DFT results

DFT (r2SCAN) predicts that Ti3Ta3Sb2 [R32] has a minimum Ti–Ta interatomic distance of 2.62 Å and a minimum Ti–Sb interatomic distance of 2.90 Å.